[HSE06+SOC] In0.5Ga0.5As/In0.6875Al0.3125P on In0.375Ga0.625As(001): barrier height for electrons going from In0.5Ga0.5As to In0.6875Al0.3125P = 0.689 eV, barrier height for holes going from In0.5Ga0.5As to In0.6875Al0.3125P = 0.590 eV, theoretical band gap of In0.5Ga0.5As = 0.708 eV, theoretical band gap of In0.6875Al0.3125P = 1.99 eV
[HSE06+SOC] GaSb0.8125As0.1875/AlAs interface, pseudomorphic on In0.3625Ga0.6375As(110): barrier height for electrons going from GaSb0.8125As0.1875 to AlAs = 0.0764 eV, barrier height for holes going from GaSb0.8125As0.1875 to AlAs = 1.31 eV, theoretical band gap of GaSb0.8125As0.1875 = 0.489 eV, theoretical band gap of AlAs = 1.87 eV
[HSE06+SOC] Ge0.875Si0.125/Ge0.125Si0.875 interface, pseudomorphic on Si0.375Ge0.625(001): barrier height for electrons going from Ge0.875Si0.125 to Ge0.125Si0.875 = -0.617 eV, barrier height for holes going from Ge0.875Si0.125 to Ge0.125Si0.875 = 0.533 eV, theoretical band gap of Ge0.875Si0.125 = 0.834 eV, theoretical band gap of Ge0.125Si0.875 = 0.750 eV
[HSE06+SOC] In0.3125Ga0.6875As0.375Sb0.625/In0.1875Al0.75Ga0.0625As0.25Sb0.75 on InAs(001): barrier height for electrons going from In0.3125Ga0.6875As0.375Sb0.625 to In0.1875Al0.75Ga0.0625As0.25Sb0.75 = 0.841 eV, barrier height for holes going from In0.3125Ga0.6875As0.375Sb0.625 to In0.1875Al0.75Ga0.0625As0.25Sb0.75 = 0.288 eV, theoretical band gap of In0.3125Ga0.6875As0.375Sb0.625 = 0.308 eV, theoretical band gap of In0.1875Al0.75Ga0.0625As0.25Sb0.75 = 1.44 eV
[HSE06+SOC] Ga0.125In0.875As/In0.3125Al0.1875Ga0.5Sb interface, pseudomorphic on In0.875Al0.125As(001): barrier height for electrons going from Ga0.125In0.875As to In0.3125Al0.1875Ga0.5Sb = 1.05 eV, barrier height for holes going from Ga0.125In0.875As to In0.3125Al0.1875Ga0.5Sb = -0.679 eV, theoretical band gap of Ga0.125In0.875As = 0.338 eV, theoretical band gap of In0.3125Al0.1875Ga0.5Sb = 0.708 eV
[a dielectric-dependent hybrid+SOC] Na0.5K0.5SbO3/PbTiO3 interface, pseudomorphic on La0.5Y0.5Ga0.25Sc0.75O3(001) (remark: this method failed a lab check: barrier for electrons): barrier height for electrons going from Na0.5K0.5SbO3 to PbTiO3 = 1.90 eV
[HSE06+SOC] In0.1875Al0.6875Ga0.125N/AlN on AlN(0001): barrier height for electrons going from In0.1875Al0.6875Ga0.125N to AlN = 1.30 eV, theoretical band gap of In0.1875Al0.6875Ga0.125N = 3.83 eV, theoretical band gap of AlN = 5.64 eV
[HSE06+SOC] InAs/Al0.875Ga0.125As0.125Sb0.875 on InP(001): barrier height for electrons going from InAs to Al0.875Ga0.125As0.125Sb0.875 = 1.08 eV, barrier height for holes going from InAs to Al0.875Ga0.125As0.125Sb0.875 = -0.268 eV, theoretical band gap of InAs = 0.319 eV, theoretical band gap of Al0.875Ga0.125As0.125Sb0.875 = 1.13 eV
[HSE06+SOC] Ge0.125Si0.875/Ge0.375Si0.625 interface, pseudomorphic on Si0.75Ge0.25(001): barrier height for electrons going from Ge0.125Si0.875 to Ge0.375Si0.625 = 0.184 eV, barrier height for holes going from Ge0.125Si0.875 to Ge0.375Si0.625 = -0.205 eV, theoretical band gap of Ge0.125Si0.875 = 0.997 eV, theoretical band gap of Ge0.375Si0.625 = 0.976 eV
[HSE06+SOC] Zn0.4375Cd0.5625Se/Zn0.25Mg0.75Se0.75Te0.25 on InP(001): barrier height for electrons going from Zn0.4375Cd0.5625Se to Zn0.25Mg0.75Se0.75Te0.25 = 0.861 eV, barrier height for holes going from Zn0.4375Cd0.5625Se to Zn0.25Mg0.75Se0.75Te0.25 = 0.0629 eV, theoretical band gap of Zn0.4375Cd0.5625Se = 1.68 eV, theoretical band gap of Zn0.25Mg0.75Se0.75Te0.25 = 2.61 eV
[HSE06+SOC] Ga0.6875In0.3125Sb/In0.125Al0.875As0.4375Sb0.5625 interface, pseudomorphic on In0.125Al0.875Sb(001): barrier height for electrons going from Ga0.6875In0.3125Sb to In0.125Al0.875As0.4375Sb0.5625 = 0.400 eV, barrier height for holes going from Ga0.6875In0.3125Sb to In0.125Al0.875As0.4375Sb0.5625 = 0.479 eV, theoretical band gap of Ga0.6875In0.3125Sb = 0.299 eV, theoretical band gap of In0.125Al0.875As0.4375Sb0.5625 = 1.18 eV
[HSE06+SOC] InAs/Ga0.25Al0.75Sb interface, pseudomorphic on AlAs0.25Sb0.75(001): barrier height for electrons going from InAs to Ga0.25Al0.75Sb = 1.28 eV, barrier height for holes going from InAs to Ga0.25Al0.75Sb = -0.352 eV, theoretical band gap of InAs = 0.307 eV, theoretical band gap of Ga0.25Al0.75Sb = 1.24 eV
[HSE06+SOC] Si0.15625Ge0.84375/Si on Si0.25Ge0.75(001): barrier height for electrons going from Si0.15625Ge0.84375 to Si = -0.762 eV, barrier height for holes going from Si0.15625Ge0.84375 to Si = 0.490 eV, theoretical band gap of Si0.15625Ge0.84375 = 0.899 eV, theoretical band gap of Si = 0.627 eV
[a dielectric-dependent hybrid+SOC] β-Ga1.75Al0.25O3/β-AlGaO3 interface, pseudomorphic on β-Ga2O3(001): barrier height for electrons going from β-Ga1.75Al0.25O3 to β-AlGaO3 = 0.720 eV, theoretical band gap of β-Ga1.75Al0.25O3 = 5.23 eV, theoretical band gap of β-AlGaO3 = 6.04 eV
[HSE06+SOC] Cd0.75Zn0.25Se/MgTe0.5Se0.5 interface, pseudomorphic on GaSb(001): barrier height for electrons going from Cd0.75Zn0.25Se to MgTe0.5Se0.5 = 1.34 eV, barrier height for holes going from Cd0.75Zn0.25Se to MgTe0.5Se0.5 = 0.0855 eV, theoretical band gap of Cd0.75Zn0.25Se = 1.45 eV, theoretical band gap of MgTe0.5Se0.5 = 2.87 eV
[HSE06+SOC] GaSb0.5As0.5/Al0.5In0.5As interface, pseudomorphic on In0.9Ga0.1As(001): barrier height for electrons going from GaSb0.5As0.5 to Al0.5In0.5As = 0.120 eV, barrier height for holes going from GaSb0.5As0.5 to Al0.5In0.5As = 0.598 eV, theoretical band gap of GaSb0.5As0.5 = 0.402 eV, theoretical band gap of Al0.5In0.5As = 1.12 eV